Compound & Symmetry & Case & Functional & Largest shift of a host atom [Å] \\
\hline
Fe8Al & I4/mmm & neutral O_i defect, 27-atom host supercell & r2SCAN & 0.418 \\